* HfMoSb4 (space group Cm): DFT-r2SCAN ΔHf -0.24 eV atom⁻¹
* TaV2N3(1 0 0) (space group C2/m): DFT-r2SCAN surface energy γ 2.22 J m-2
* HgWO4 (space group C2/c): r²SCANh ε∞ 4.43, minimum optical phonon frequency at q = 0 59 cm-1, frequency of the highest optical mode at the Γ point (LO–TO splitting included) 978 cm-1
* HfNb3C4 (space group Pm-3m): DFT-r2SCAN mass density 9.10 g cm⁻³, energy relative to competing phases 13 meV atom⁻¹, cohesive energy Ec 7.76 eV atom⁻¹, DOS at EF 0.31 per eV per atom
* TiVP (space group Pnma): DFT-PBEsol ρ(300 K) 33.1 μΩ·cm
* ScAg2In4 (space group I4/mmm): DFT-r2SCAN mass density 7.75 g cm⁻³, energy relative to competing phases 183 meV atom⁻¹, cohesive energy Ec 2.84 eV atom⁻¹, DOS at EF 0.46 per eV per atom
* Sr2Pd4Sn3 (space group Cmce): DFT-r2SCAN mass density 8.05 g cm⁻³, energy relative to competing phases 31 meV atom⁻¹, cohesive energy Ec 4.02 eV atom⁻¹, DOS at EF 0.43 per eV per atom
* YCo3 (space group R-3m): r²SCAN+DMFT at 600 K with a fixed double counting, paramagnetic, with an assumed rate for phonons ρ_DMFT(600 K) 105 μΩ·cm